TaCo (Pm-3m, No. 221) / PBEsol (remark: not the ground state; doubtful) / compression modulus: 168 GPa
HfGeSiN4 (Pm, No. 6) / PET-OMAD-S+D3(BJ) (machine-learned potential) / formation enthalpy: -0.91 eV atom⁻¹